Simulation summary

Crystal & Symmetry & Theory & Work function Φ [eV] \\
\hline
Ti$_{2}$Nb$_{2}$C$_{3}$(0 0 1) & C2/m & DFT (r2SCAN) & 3.39 \\